Calculated properties

- yttrium zinc silicide Y6Zn5Si [Cmmm, No. 65]: r²SCAN colour CIELAB (L*) 78, colour CIELAB (a*) 1, colour CIELAB (b*) 1, colour CIELAB (C*) 1
- WP4O12 [C2/c, No. 15]: r2SCAN+U nearest neighbours (P–O) 1.44 Å, nearest neighbours (W–O) 2.00 Å
- lanthanum palladium scandium oxide La2PdScO6 [C2/m, No. 12]: r2SCAN shifted to the HSE06 gap refractive index at 589 nm (along b) 2.33, refractive index at 589 nm (at 4° from c) 2.41, refractive index at 589 nm (nearly perpendicular to the bc plane) 2.69
- zinc indium gallium germanide ZnIn3Ga3Ge2 [P-62m, No. 189]: r²SCAN mean Bader basin volume (Zn) 17.0 Å³, mean Bader basin volume (In) 22.6 Å³, mean Bader basin volume (Ga) 18.9 Å³, mean Bader basin volume (Ge) 22.6 Å³
- Ni2GeSi [Pmn2_1, No. 31]: r²SCAN electrons per atom (filled shells, Ni 3d) 8.9, band centre from the Fermi level (filled shells, Ni 3d) -2.82 eV, electrons per atom (filled shells, Ge 4s) 1.5, band centre from the Fermi level (filled shells, Ge 4s) -9.30 eV, electrons per atom (filled shells, Ge 4p) 2.9, band centre from the Fermi level (filled shells, Ge 4p) -4.42 eV
- Ag5Si2Te7 [Cc, No. 9]: r2SCAN+rVV10 states at the Fermi level per eV per atom of its element (Ag 4d) 0.22, states at the Fermi level per eV per atom of its element (Si 3p) 0.050, states at the Fermi level per eV per atom of its element (Te 5s) 0.005, states at the Fermi level per eV per atom of its element (Te 5p) 0.70
- rubidium potassium lead bromide Rb2KPbBr6 [P2_1/c, No. 14]: r2SCAN+rVV10 mean Bader charge (Rb) 0.86 e, mean Bader charge (K) 0.83 e, mean Bader charge (Pb) 1.31 e, mean Bader charge (Br) -0.64 e
- Cr-Rh-Pt compound CrRh2Pt3 [Fddd, No. 70]: r²SCAN mean Bader basin volume (Cr) 9.6 Å³, mean Bader basin volume (Rh) 14.0 Å³, mean Bader basin volume (Pt) 16.4 Å³
- Ca-Pd-Au-Ga compound CaPdAuGa2 [I-4m2, No. 119]: r²SCAN unscreened plasma energy of free electrons 5.94 eV, least unscreened plasma energy over polarisations 5.75 eV, lowest plasmon 11.95 eV, plasmonic quality −ε1/ε2 at 633 nm 1.1, sunlight absorbed by an opaque piece 27 %, daylight through a 10 nm film 38 %
- La-Au-Sn compound LaAuSn [F-43m, No. 216]: r2SCAN with spin–orbit coupling valence spin splitting 0.00 meV, conduction spin splitting 0.00 meV
- Ca-Au-Zn compound Ca2Au5Zn12 [R-3m, No. 166]: r²SCAN reflectance (450 nm) 67 %, reflectance (550 nm) 71 %, reflectance (633 nm) 76 %, reflectance (650 nm) 77 %
- La5SbS4 [I4/mmm, No. 139]: r2SCAN+rVV10 states at Fermi level with spin-orbit coupling 0.47 per eV per atom
- C3H5LiO4 [P21/c]: r2SCAN+rVV10 volume 9.1 Å³/atom
- C12H16N2OS [P-1]: r2SCAN+rVV10 nearest neighbours (H–N) 1.02 Å, nearest neighbours (C–H) 1.08 Å, nearest neighbours (C–O) 1.22 Å, nearest neighbours (C–N) 1.33 Å, nearest neighbours (C–C) 1.39 Å, nearest neighbours (C–S) 1.68 Å
- indium gallium fluoride In2GaF8 [C2/m, No. 12]: r²SCAN (remark: metallic, and in good metals electrons carry most of the heat) bulk over shear modulus 3.07, longitudinal sound speed 5.28 km/s, transverse sound speed 2.51 km/s, mean sound speed 2.83 km/s, Debye temperature 363 K, minimum lattice thermal conductivity 1.1 W/(m K)
- Ca-Au compound Ca3Au [Cmcm, No. 63]: r²SCAN interband ε2 (3 eV) 1.9, interband ε2 (5 eV) 3.8
- sodium manganese arsenide Na3MnAs2 [Ibam, No. 72]: r²SCAN net magnetic moment 0.67 μB/atom
- copper zinc iridium oxide CuZn2IrO6 [P2_1/c, No. 14]: r2SCAN shifted to the HSE06 gap refractive index at 589 nm (along b) 2.94, refractive index at 589 nm (at 6° from a) 3.30, refractive index at 589 nm (nearly perpendicular to the ab plane) 3.30
- CsNaMnBr4 [P21/m]: r2SCAN+U+rVV10 mean Bader charge (Cs) 0.86 e, mean Bader charge (Na) 0.89 e, mean Bader charge (Mn) 1.28 e, mean Bader charge (Br) -0.75 e
- Ba-Ga-Al compound Ba2Ga3Al [Fmmm, No. 69]: r²SCAN colour CIELAB (L*) 63, colour CIELAB (a*) -2, colour CIELAB (b*) -17, colour CIELAB (C*) 17
- Hf-Co-Cu compound Hf2CoCu [Fm-3m, No. 225]: r²SCAN net magnetic moment 0.12 μB/atom
- lanthanum palladium antimonide LaPd2Sb2 [I4/mmm, No. 139]: r²SCAN permittivity at 633 nm (ε1) 1.7, permittivity at 633 nm (ε2) 17
- magnesium platinum germanide Mg3Pt12Ge [P4/mmm, No. 123]: r²SCAN mean Bader charge (Mg) 1.66 e, mean Bader charge (Pt) -0.48 e, mean Bader charge (Ge) 0.80 e
- radium lanthanum manganese oxide RaLa2Mn2O7 [I4/mmm, No. 139]: r2SCAN+U plasma frequency 2.22 eV, rms Fermi velocity 5.64 ×10⁵ m/s, resistivity times mean free path 58.6 ×10⁻¹⁶ Ω m², lowest plasma frequency 0.29 eV, highest plasma frequency 2.71 eV, resistivity times mean free path along best axis 39.4 ×10⁻¹⁶ Ω m²